Simulation summary

r2SCAN gives an unsupported (111) film with a thickness of 1.24 nm, made of titanium disilicide (No. 70) (cell setting a shortest and c longest, 20 layers thick, Si termination top and bottom with the cut 0.28 Å above the next Si layer, ordered adsorbed N at 4.4 nm⁻² on the top side only, 300 K, current flowing along [101̄]) (remark: not checked against measurements) a ballistic conductance per unit width for a Fermi level shift of -0.2 eV of 6.19 G₀/nm, a ballistic conductance per unit width for a Fermi level shift of -0.1 eV of 6.35 G₀/nm, a ballistic conductance per unit width for a Fermi level shift of +0.1 eV of 5.07 G₀/nm and a ballistic conductance per unit width for a Fermi level shift of +0.2 eV of 4.83 G₀/nm.

r2SCAN predicts that an unsupported (0001) film with a thickness of 1.86 nm, made of titanium (No. 194) (8 atomic layers thick, [112̄0] transport direction, T = 300 K) (remark: not checked against measurements; magnetic here, unlike the bulk, perhaps spuriously; functionals differ widely on its moments) has a ballistic conductance per unit width for a Fermi level shift of -0.2 eV of 11.9 G₀/nm, a ballistic conductance per unit width for a Fermi level shift of -0.1 eV of 12.1 G₀/nm, a ballistic conductance per unit width for a Fermi level shift of +0.1 eV of 16.5 G₀/nm and a ballistic conductance per unit width for a Fermi level shift of +0.2 eV of 20.8 G₀/nm.

PBEsol + non-self-consistent spin-orbit coupling on rescaled r²SCAN geometries predicts that an unsupported (111) film with a thickness of 2.97 nm, made of osmium monosilicide (No. 221) (35 atomic layers thick, Si-terminated top and bottom, current in the [101̄] direction at 300 K) (remark: not checked against measurements) has a ballistic electrical conductance per unit transverse length of 10.4 G₀/nm, a ballistic electrical conductance divided by cross-section area of 0.272 ×10¹⁵ S/m², a ballistic conductance per unit area relative to bulk of 0.794 and a σ/σ_bulk in the constant relaxation time approximation with τ = τ_bulk of 0.492.

r²SCAN on rescaled PBEsol geometries gives a free-standing 1 nm thick (111) film of Ni (Fm-3m) (5 atomic layers, 300 K, current along [1-21]) (remark: not checked against measurements) a ballistic electrical conductance per unit transverse length of 18.3 G₀/nm, a ballistic electrical conductance divided by cross-section area of 1.41 ×10¹⁵ S/m², a ballistic conductance per unit area relative to bulk of 0.843, a σ/σ_bulk in the constant relaxation time approximation with τ = τ_bulk of 0.954 and a G↑/(G↑ + G↓) in the ballistic limit (↑ = majority spin) of 38 %.